Calculated properties

formula & case & functional & remark & result \\
\hline
the reaction HI* → H* + I* on Si-terminated TaSi2(10-12) & - & harmonic transition-state theory on r2SCAN+rVV10//rev-vdW-DF2 & the same calculation in rev-vdW-DF2 missed its lab check on barriers & log10 of the forward rate constant in s⁻¹ (200 °C) 11.9; log10 of the forward rate constant in s⁻¹ (300 °C) 12.0; log10 of the forward rate constant in s⁻¹ (400 °C) 12.0; log10 of the reaction probability per collision from the gas (300 °C) -0.3 \\
CH3OH(a) → CH2OH(a) + H(a) on the Rh(111) facet & - & harmonic transition-state theory on optB88-vdW//rev-vdW-DF2 & the same calculation in rev-vdW-DF2 missed its lab check on barriers & log10 of the forward rate constant in s⁻¹ (200 °C) 5.2; log10 of the forward rate constant in s⁻¹ (300 °C) 6.4; log10 of the forward rate constant in s⁻¹ (400 °C) 7.3; log10 of the backward rate constant in s⁻¹ (300 °C, per site at unit coverages) 6.1; log10 of the reaction probability per collision from the gas (300 °C) -3.9 \\
C2H5* → CH3CH* + H* on the Al-terminated θ-CuAl2(001) surface & - & harmonic transition-state theory on optB88-vdW//rev-vdW-DF2 & the same calculation in rev-vdW-DF2 missed its lab check on barriers & log10 of the forward rate constant in s⁻¹ (200 °C) -2.0; log10 of the forward rate constant in s⁻¹ (300 °C) 0.5; log10 of the forward rate constant in s⁻¹ (400 °C) 2.4; log10 of the backward rate constant in s⁻¹ (300 °C, per site at unit coverages) 0.4 \\
surface reaction CH3CH* + O* ⟶ CH2CH* + OH* on the Ru(0001) slab & - & harmonic transition-state theory on r2SCAN+rVV10//rev-vdW-DF2 & the same calculation in rev-vdW-DF2 missed its lab check on barriers & log10 of the forward rate constant in s⁻¹ (200 °C, per site at unit coverages) -1.7; log10 of the forward rate constant in s⁻¹ (300 °C, per site at unit coverages) 0.8; log10 of the forward rate constant in s⁻¹ (400 °C, per site at unit coverages) 2.6; log10 of the backward rate constant in s⁻¹ (300 °C, per site at unit coverages) 4.4 \\
Ta(NH2)Cl2* + HCl* formation from Ta(HCl)(NH2)Cl2* on the (10-11) plane of ε-TaN with a terminating N layer & - & harmonic transition-state theory on RPBE//rev-vdW-DF2 & a reactant or product has no intact minimum & log10 of the forward rate constant in s⁻¹ (200 °C) 12.1; log10 of the forward rate constant in s⁻¹ (300 °C) 12.3; log10 of the forward rate constant in s⁻¹ (400 °C) 12.4 \\
reaction Ir(EtCp)* → Ir(cyclo[C(CHCH3)CHCHCHCH])* + H* on Al/Ir-terminated IrAl(110) & - & harmonic transition-state theory on optB88-vdW//rev-vdW-DF2 & the same calculation in rev-vdW-DF2 missed its lab check on barriers & log10 of the forward rate constant in s⁻¹ (200 °C) 7.3; log10 of the forward rate constant in s⁻¹ (300 °C) 8.2; log10 of the forward rate constant in s⁻¹ (400 °C) 8.8; log10 of the backward rate constant in s⁻¹ (300 °C, per site at unit coverages) 9.3 \\
the reaction SiHCl2* → SiCl2* + H* on Si-terminated PtSi(011) (axes b < a < c) & - & harmonic transition-state theory on rev-vdW-DF2 & this method missed its lab check on barriers & log10 of the forward rate constant in s⁻¹ (200 °C) 7.8; log10 of the forward rate constant in s⁻¹ (300 °C) 8.7; log10 of the forward rate constant in s⁻¹ (400 °C) 9.3; log10 of the backward rate constant in s⁻¹ (300 °C, per site at unit coverages) 5.9 \\
H atom transfer from adsorbed SiH3Cl to the Si-terminated Mo5Si3(110) surface, leaving SiH2Cl* & - & harmonic transition-state theory on optB88-vdW//rev-vdW-DF2 & the same calculation in rev-vdW-DF2 missed its lab check on barriers; the barrier may be too low, as DFT didn't follow the whole path; it probably has a faster way to split & log10 of the forward rate constant in s⁻¹ (200 °C) 12.7; log10 of the forward rate constant in s⁻¹ (300 °C) 12.7; log10 of the forward rate constant in s⁻¹ (400 °C) 12.7; log10 of the backward rate constant in s⁻¹ (300 °C, per site at unit coverages) 6.0; log10 of the reaction probability per collision from the gas (300 °C) 0.0 \\
the reaction SiClI* → SiCl* + I* on Si-terminated hexagonal MoSi2(10-11) & - & harmonic transition-state theory on RPBE//rev-vdW-DF2 & the surface itself rearranges; the saddle has no imaginary mode on a rigid slab; the barrier may be too low, as DFT didn't follow the whole path & log10 of the forward rate constant in s⁻¹ (200 °C) 10.2; log10 of the forward rate constant in s⁻¹ (300 °C) 10.6; log10 of the forward rate constant in s⁻¹ (400 °C) 10.9; log10 of the backward rate constant in s⁻¹ (300 °C, per site at unit coverages) 5.8 \\
F atom transfer from adsorbed CH3F to the Si-terminated Mo3Si(110) surface, leaving CH3* & - & harmonic transition-state theory on r2SCAN+rVV10//rev-vdW-DF2 & the same calculation in rev-vdW-DF2 missed its lab check on barriers; a structure isn't fully relaxed & log10 of the forward rate constant in s⁻¹ (200 °C) 4.2; log10 of the forward rate constant in s⁻¹ (300 °C) 5.8; log10 of the forward rate constant in s⁻¹ (400 °C) 6.9; log10 of the backward rate constant in s⁻¹ (300 °C, per site at unit coverages) -10.9; log10 of the reaction probability per collision from the gas (300 °C) -6.0 \\
surface reaction BCl(ads) → B(ads) + Cl(ads) on Cu(111) & - & harmonic transition-state theory on RPBE//rev-vdW-DF2 & - & log10 of the forward rate constant in s⁻¹ (200 °C) -7.2; log10 of the forward rate constant in s⁻¹ (300 °C) -3.8; log10 of the forward rate constant in s⁻¹ (400 °C) -1.3; log10 of the backward rate constant in s⁻¹ (300 °C, per site at unit coverages) 8.5 \\
CH3CCHC(C)O(a) → CH3CCHCC(a) + O(a) on the Mo(321) facet & - & harmonic transition-state theory on RPBE//rev-vdW-DF2 & - & log10 of the forward rate constant in s⁻¹ (200 °C) 7.4; log10 of the forward rate constant in s⁻¹ (300 °C) 8.4; log10 of the forward rate constant in s⁻¹ (400 °C) 9.2; log10 of the backward rate constant in s⁻¹ (300 °C, per site at unit coverages) -6.4 \\
*Ti(NH2)Br3 → *Ti(NH2)Br2 + *Br on the N/Ti-terminated TiN(100) facet & - & harmonic transition-state theory on rev-vdW-DF2 & this method missed its lab check on barriers & log10 of the forward rate constant in s⁻¹ (200 °C) 3.3; log10 of the forward rate constant in s⁻¹ (300 °C) 5.0; log10 of the forward rate constant in s⁻¹ (400 °C) 6.2; log10 of the backward rate constant in s⁻¹ (300 °C, per site at unit coverages) 11.4 \\
the reaction Mo((CH3)3CNH)(NH)* → Mo((CH3)3CNH)N* + H* on Mo/N-terminated β-Mo2N(001) & - & harmonic transition-state theory on optB88-vdW//rev-vdW-DF2 & the same calculation in rev-vdW-DF2 missed its lab check on barriers & log10 of the forward rate constant in s⁻¹ (200 °C) 1.2; log10 of the forward rate constant in s⁻¹ (300 °C) 3.3; log10 of the forward rate constant in s⁻¹ (400 °C) 4.8; log10 of the backward rate constant in s⁻¹ (300 °C, per site at unit coverages) 4.0 \\
I atom transfer from adsorbed AlI4 to the Al-terminated Al3Ta(110) surface, leaving AlI3* & - & harmonic transition-state theory on RPBE//rev-vdW-DF2 & a bond is so stretched that an adsorbate may be little more than its pieces & log10 of the forward rate constant in s⁻¹ (200 °C) 12.0; log10 of the forward rate constant in s⁻¹ (300 °C) 12.0; log10 of the forward rate constant in s⁻¹ (400 °C) 12.0 \\
surface reaction Ir(CH2CHCH2)(CO)3* + H* ⟶ Ir(CO)3* + CH3CHCH2* on the Ir(111) slab & - & harmonic transition-state theory on optB88-vdW//rev-vdW-DF2 & the same calculation in rev-vdW-DF2 missed its lab check on barriers; a bond is so stretched that an adsorbate may be little more than its pieces; a ligand is bound by another atom than usual; the saddle is only one stage's, and another may be higher; a lower path, on which other bonds change too, may exist; the barrier may be far too high, as the path may not begin at the reactant's lowest pose; DFT didn't follow the whole path & log10 of the forward rate constant in s⁻¹ (200 °C, per site at unit coverages) -3.4; log10 of the forward rate constant in s⁻¹ (300 °C, per site at unit coverages) -0.1; log10 of the forward rate constant in s⁻¹ (400 °C, per site at unit coverages) 2.1 \\
*CH3O → *HCHO + *H on the Al/Rh-terminated RhAl(110) facet & - & harmonic transition-state theory on optB88-vdW//rev-vdW-DF2 & the same calculation in rev-vdW-DF2 missed its lab check on barriers & log10 of the forward rate constant in s⁻¹ (200 °C) 2.0; log10 of the forward rate constant in s⁻¹ (300 °C) 3.8; log10 of the forward rate constant in s⁻¹ (400 °C) 5.1; log10 of the backward rate constant in s⁻¹ (300 °C, per site at unit coverages) 7.3 \\
surface reaction HCl* + O* → OH* + Cl* on the Co/Si-terminated CoSi2(110) surface & - & harmonic transition-state theory on r2SCAN+rVV10//rev-vdW-DF2 & the same calculation in rev-vdW-DF2 missed its lab check on barriers; a lower minimum lies just before the saddle & log10 of the forward rate constant in s⁻¹ (200 °C, per site at unit coverages) 13.0; log10 of the forward rate constant in s⁻¹ (300 °C, per site at unit coverages) 13.1; log10 of the forward rate constant in s⁻¹ (400 °C, per site at unit coverages) 13.1 \\
*CH3CCHC(CH3)O → *CH3CCHCCH3 + *O on the Al/Sc-terminated Al3Sc(111) facet & - & harmonic transition-state theory on r2SCAN+rVV10//rev-vdW-DF2 & the same calculation in rev-vdW-DF2 missed its lab check on barriers & log10 of the forward rate constant in s⁻¹ (200 °C) 7.4; log10 of the forward rate constant in s⁻¹ (300 °C) 8.4; log10 of the forward rate constant in s⁻¹ (400 °C) 9.1; log10 of the backward rate constant in s⁻¹ (300 °C, per site at unit coverages) -7.9 \\
the reaction Ni(iPr-amd)2* → Ni(iPr-amd)* + iPr-amd* on Ni/Si-terminated NiSi(111) & iPr-amd: N,N'-diisopropylacetamidinate & harmonic transition-state theory on r2SCAN+rVV10//rev-vdW-DF2 & the same calculation in rev-vdW-DF2 missed its lab check on barriers; the barrier may be far too high, as the path may not begin at the reactant's lowest pose & log10 of the forward rate constant in s⁻¹ (200 °C) 1.9; log10 of the forward rate constant in s⁻¹ (300 °C) 3.7; log10 of the forward rate constant in s⁻¹ (400 °C) 4.9; log10 of the backward rate constant in s⁻¹ (300 °C, per site at unit coverages) -21.4; log10 of the reaction probability per collision from the gas (300 °C) 0.0 \\
*CHOH → *HCO + *H on the Co/Si-terminated CoSi(100) facet & - & harmonic transition-state theory on r2SCAN+rVV10//rev-vdW-DF2 & the same calculation in rev-vdW-DF2 missed its lab check on barriers; the slab's lower magnetic state isn't used & log10 of the forward rate constant in s⁻¹ (200 °C) 8.7; log10 of the forward rate constant in s⁻¹ (300 °C) 9.5; log10 of the forward rate constant in s⁻¹ (400 °C) 10.1; log10 of the backward rate constant in s⁻¹ (300 °C, per site at unit coverages) 5.1 \\
I atom transfer from adsorbed SiFI to the Si-terminated NiSi2(111) surface, leaving SiF* & - & harmonic transition-state theory on optB88-vdW//rev-vdW-DF2 & the same calculation in rev-vdW-DF2 missed its lab check on barriers; no saddle, as the path falls straight to the products & log10 of the forward rate constant in s⁻¹ (200 °C) 12.4; log10 of the forward rate constant in s⁻¹ (300 °C) 12.4; log10 of the forward rate constant in s⁻¹ (400 °C) 12.4; log10 of the backward rate constant in s⁻¹ (300 °C, per site at unit coverages) 11.0 \\
the reaction cyclo[CH(SiH)CHCHCHCH]* → cyclo[CH(Si)CHCHCHCH]* + H* on Si-terminated MnP-type RhSi(011) (axes b < a < c) & - & harmonic transition-state theory on rev-vdW-DF2 & this method missed its lab check on barriers & log10 of the forward rate constant in s⁻¹ (200 °C) 9.2; log10 of the forward rate constant in s⁻¹ (300 °C) 9.9; log10 of the forward rate constant in s⁻¹ (400 °C) 10.4; log10 of the backward rate constant in s⁻¹ (300 °C, per site at unit coverages) 12.3 \\
reaction Ni(CH2CHCH2)(Cp)* → Ni(cyclo[CCHCHCHCH])(CH2CHCH2)* + H* on Ni(111) & - & harmonic transition-state theory on RPBE//rev-vdW-DF2 & the reactant is unbound in this method, so this means little & log10 of the forward rate constant in s⁻¹ (200 °C) 9.5; log10 of the forward rate constant in s⁻¹ (300 °C) 10.1; log10 of the forward rate constant in s⁻¹ (400 °C) 10.6 \\
surface reaction CHNC* + O* ⟶ CNC* + OH* on the Co(0001) slab & - & harmonic transition-state theory on rev-vdW-DF2 & this method missed its lab check on barriers & log10 of the forward rate constant in s⁻¹ (200 °C, per site at unit coverages) 1.2; log10 of the forward rate constant in s⁻¹ (300 °C, per site at unit coverages) 3.3; log10 of the forward rate constant in s⁻¹ (400 °C, per site at unit coverages) 4.7; log10 of the backward rate constant in s⁻¹ (300 °C, per site at unit coverages) 6.1 \\
the reaction SiCl3CH3* → SiCl2CH3* + Cl* on W(110) & - & harmonic transition-state theory on rev-vdW-DF2 & this method missed its lab check on barriers & log10 of the forward rate constant in s⁻¹ (200 °C) 10.5; log10 of the forward rate constant in s⁻¹ (300 °C) 10.8; log10 of the forward rate constant in s⁻¹ (400 °C) 11.0; log10 of the backward rate constant in s⁻¹ (300 °C, per site at unit coverages) -10.0; log10 of the reaction probability per collision from the gas (300 °C) -0.4 \\
elementary step Al(CH3)Cl* → AlCl* + CH3* on NiAl(110) with mixed Al/Ni termination & - & harmonic transition-state theory on r2SCAN+rVV10//rev-vdW-DF2 & the same calculation in rev-vdW-DF2 missed its lab check on barriers & log10 of the forward rate constant in s⁻¹ (200 °C) 4.4; log10 of the forward rate constant in s⁻¹ (300 °C) 5.7; log10 of the forward rate constant in s⁻¹ (400 °C) 6.7; log10 of the backward rate constant in s⁻¹ (300 °C, per site at unit coverages) 10.2 \\
the reaction SiBr3* → SiBr2* + Br* on Si-terminated TiSi(210) (axes b < c < a) & - & harmonic transition-state theory on r2SCAN+rVV10//rev-vdW-DF2 & the same calculation in rev-vdW-DF2 missed its lab check on barriers & log10 of the forward rate constant in s⁻¹ (200 °C) 11.5; log10 of the forward rate constant in s⁻¹ (300 °C) 11.7; log10 of the forward rate constant in s⁻¹ (400 °C) 11.9; log10 of the backward rate constant in s⁻¹ (300 °C, per site at unit coverages) 10.0 \\
reaction Zr(CH3)(Cp)* → Zr(Cp)* + CH3* on Si-terminated ZrSi2(021) (axes c < a < b) & - & harmonic transition-state theory on r2SCAN+rVV10//rev-vdW-DF2 & the same calculation in rev-vdW-DF2 missed its lab check on barriers & log10 of the forward rate constant in s⁻¹ (200 °C) 11.1; log10 of the forward rate constant in s⁻¹ (300 °C) 11.4; log10 of the forward rate constant in s⁻¹ (400 °C) 11.7; log10 of the backward rate constant in s⁻¹ (300 °C, per site at unit coverages) 0.5 \\
loss of one I atom from adsorbed SiI2CH3 to the surface, forming SiICH3* and I*, on Si-terminated TiSi2 (C54) (111) & - & harmonic transition-state theory on rev-vdW-DF2 & this method missed its lab check on barriers & log10 of the forward rate constant in s⁻¹ (200 °C) 11.8; log10 of the forward rate constant in s⁻¹ (300 °C) 12.0; log10 of the forward rate constant in s⁻¹ (400 °C) 12.1; log10 of the backward rate constant in s⁻¹ (300 °C, per site at unit coverages) 10.1 \\